Simulation summary

With r2SCAN on HSE06 geometries, we obtain for a Cu substitutional on B in BN (boron nitride) in F-43m, #216 (charge +1, spin 3/2, about Td symmetry, nucleus: Cu with 4 N at 1.80 Å, part of the defect and with the most spin) (remark: transition-metal guests' couplings missed their lab check; much of the isotropic part may be the PAW potential's error; the orbital term is left out, and may be large) an isotropic hyperfine coupling constant a<sub>iso</sub> for ⁶³Cu of -178 MHz. With r2SCAN on HSE06 geometries, we obtain for a Zr substitutional on Hf neighboring Cu in an interstitial position in monoclinic hafnium oxide in P2<sub>1</sub>/c, #14 (charge +2, spin 1/2, about C1 symmetry, nucleus: Cu with 4 O at 1.90 to 1.91 Å and 2 Hf at 2.55 Å, part of the defect and with the most spin) (remark: transition-metal guests' couplings missed their lab check; much of the isotropic part may be the PAW potential's error; the orbital term is left out, and may be large) an isotropic hyperfine coupling constant a<sub>iso</sub> for ⁶³Cu of -353 MHz. With HSE06, we obtain for a Ge substitutional on Si neighboring Cu in an interstitial position in α-quartz silica (charge 0, spin 1/2, about C1 symmetry, nucleus: Cu with 2 O at 1.93 to 1.98 Å and 1 Ge at 2.33 Å, part of the defect and with the most spin) (remark: transition-metal guests' couplings missed their lab check; this charge is never the stable one; much of the isotropic part may be the PAW potential's error; the orbital term is left out, and may be large) an isotropic hyperfine coupling constant a<sub>iso</sub> for ⁶³Cu of 158 MHz. Calculations on Cu on Zn's site next to N on O's site in wurtzite ZnO in P63mc (charge -1, spin 1/2, about C3v symmetry, nucleus: Cu with 1 N at 1.87 Å and 3 O at 2.04 Å, part of the defect and with the most spin) with HSE06 (remark: transition-metal guests' couplings missed their lab check; much of the isotropic part may be the PAW potential's error; the orbital term is left out, and may be large) yield an isotropic hyperfine coupling constant a<sub>iso</sub> for ⁶³Cu of 6.02 MHz.